Calculated properties

ScZn$_3$N$_3$ in P6$_3$/mmc, compare: mixture | BEEF-vdW | formation energy in BEEF-vdW: -0.423 eV per atom | spread of the formation energy over BEEF-vdW's ensemble: 0.169 eV per atom | spread of the energy above the mixture of its competing phases: 9 meV per atom | share of the ensemble in which it lies below the mixture of its competing phases: 50 %
ZrPtAg$_2$O$_5$ in Pnma, compare: mixture | BEEF-vdW | formation energy in BEEF-vdW: -1.342 eV per atom | spread of the formation energy over BEEF-vdW's ensemble: 0.208 eV per atom | spread of the energy above the mixture of its competing phases: 25 meV per atom | share of the ensemble in which it lies below the mixture of its competing phases: 65 %
Zr$_5$O$_3$ in C2, compare: mixture | BEEF-vdW | formation energy in BEEF-vdW: -1.981 eV per atom | spread of the formation energy over BEEF-vdW's ensemble: 0.188 eV per atom | spread of the energy above the mixture of its competing phases: 12 meV per atom | share of the ensemble in which it lies below the mixture of its competing phases: 1 %
Pd$_3$Mn$_2$Li in Pmma, compare: mixture | BEEF-vdW | formation energy in BEEF-vdW: -0.415 eV per atom | spread of the formation energy over BEEF-vdW's ensemble: 0.145 eV per atom | spread of the energy above the mixture of its competing phases: 5 meV per atom | share of the ensemble in which it lies below the mixture of its competing phases: 66 %